First-principles data

monoclinic P21/c HfO2 with 6.25% of the cation sites substituted by Mo and 3.12% left vacant for charge compensation, zero pressure, one Hf29Mo2O64 SQS
functional: HSE06 hybrid DFT
remark: not checked against measurements
one third of the trace of the optical dielectric tensor: 4.39

Si0.5Ge0.5(100)-(2×1) slab with every dimer atom bonded to a single Cl, etch step (*Ge)GeCl3 + Cl(g) → *Ge• + GeCl4(g) (Cl• breaking the last Ge-Ge back bond; once the site has reacted with 2 Cl2), site with one Ge initially bonded to three Cl (2.17, 2.17, 2.18 Å) and one Ge (2.57 Å), cell area 1.22 nm²
functional: rev-vdW-DF2//r²SCAN+rVV10
remark: not checked against measurements; includes the strain of a crowded layer; one random arrangement of the alloy
desorption energy of the gaseous reaction product: 0.33 eV

amorphous In-Ga-Zn oxide (In:Ga:Zn = 2:2:1), In atom (bonded to 6 O at 2.11 to 2.29 Å), defect-free, quenched sample 7
functional: LAK on r²SCAN geometries
remark: such values missed their lab check, which had only other elements; a learned potential made the glass
C_Q(¹¹⁵In): -184 MHz

metal-ferroelectric-metal stack of (001)-oriented Pca2_1 Hf0.5Zr0.5O2 and Co-terminated CoSi2(001) at zero bias, 8 cation planes thick, ordered alloy, fluorite-type CoSi2 strained to fit the film, abrupt single-domain model, polarization counted from cubic fluorite, polarized from bottom to top, with one O vacancy in the outermost layer at the top interface, one per 53 Å², neutral cell
functional: RPBE on r²SCAN+rVV10 geometries
remark: not checked against measurements; the electrode is strained by up to 5.1%
uncorrected vacancy formation energy referenced to O2 at 0 K: 4.20 eV

amorphous Al2O3 with 7.2 OH/nm², reaction O-[C3H9Si]* + Mo(MeCp)(CO)2(NO) → O-Mo(CO)2(NO)* + [C3H9Si]MeCp (Mo(MeCp)(CO)2(NO) = dicarbonyl(methylcyclopentadienyl)(nitrosyl)molybdenum) at a full inhibitor layer of (dimethylamino)trimethylsilane (bound by SiMe3(NMe2) + H* → SiC3H9* + C2H7N; 2.7 per nm²), surface cell area 1.11 nm², p = 10 Pa
functional: transition-state theory on r²SCAN+rVV10
remark: not checked against measurements; one patch of a glass that a learned potential made; the slab has a lower form; with estimated vibrations
log10(net TOF / s⁻¹) at 150 °C, without competing reactions: -33.0
log10(net TOF / s⁻¹) at 250 °C, without competing reactions: -27.2
log10(net TOF / s⁻¹) at 350 °C, without competing reactions: -23.2

Mo (110), bare, MoCl5 adsorbed on a full inhibitor layer of N,N-dimethylaniline (bound by PhNMe2 → C8H10N* + ½ H2; 2.0 per nm²), less one molecule per cell,, slab cell with a surface area of 1.54 nm²
functional: transition-state theory on rev-vdW-DF2//r²SCAN+rVV10
remark: not checked against measurements; with estimated vibrations
Arrhenius E_a for molecular desorption at 400 °C: 6.01 eV
log10 k_des (k_des in s⁻¹) for desorption of the intact molecule at 250 °C: -39.8
log10 k_des (k_des in s⁻¹) for desorption of the intact molecule at 400 °C: -26.9
log10 k_des (k_des in s⁻¹) for desorption of the intact molecule at 550 °C: -18.7

rutile SnO2 (P42/mnm), Be on Sn's site
functional: r2SCAN meta-GGA
remark: this charge state isn't settled
QTAIM charge of the Be atom with the defect in the +2 charge state: 1.76 e
QTAIM charge of the Be atom with the defect in the +1 charge state: 1.77 e
QTAIM charge of the Be atom with the defect in the -2 charge state: 1.79 e

SiF4 + CH3 → SiF3 + CH3F (abstraction, gas phase)
functional: ωB97M-V//ωB97X-D3(BJ)
enthalpy change of the reaction at 298 K: 220.1 kJ mol⁻¹
molar Gibbs energy change on reaction at 100 °C and a pressure of 1 bar: 210.4 kJ mol⁻¹
molar Gibbs energy change on reaction at 200 °C and a pressure of 1 bar: 208.3 kJ mol⁻¹
molar Gibbs energy change on reaction at 300 °C and a pressure of 1 bar: 206.5 kJ mol⁻¹
molar Gibbs energy change on reaction at 400 °C and a pressure of 1 bar: 204.9 kJ mol⁻¹

Mo3Al (Pm-3n), interstitial Al
functional: r2SCAN meta-GGA
remark: not checked against measurements
effective E_f of the defect in stoichiometric material at 300 °C: 7.15 eV

O-doped zinc-blende AlN with 6.25% anion substitution and compensating cation vacancies on 2.08% of cation sites, relaxed lattice, Al47N45O3 simulation cell
functional: r²SCAN+rVV10
remark: not checked against measurements
unit-cell dimension a: 4.361 Å

gas-phase reaction CF2CCHCCF → CF2CCCCF + H
functional: a collision-limit estimate on ωB97M-V//PBE0-D3(BJ) with Lindemann falloff
remark: not checked against measurements
log10(k_max / s⁻¹) at 300 °C in 100 Pa N2, with k_max an upper bound on the rate constant: -14.7

Hhfac adsorbed on Cu(111), Hhfac: hexafluoroacetylacetone (enol)
functional: RPBE//rev-vdW-DF2
remark: the same calculation in rev-vdW-DF2 missed its lab check
ΔE_ads (negative for stable adsorption): 0.35 eV
formation energy w.r.t. H2O(g) + CH4(g) + HF(g) + H2(g): 11.68 eV